DFT results

Task: estimate the r²SCAN+U result for NiLi3F5 [P1].
Answer: E_form -2.86 eV atom⁻¹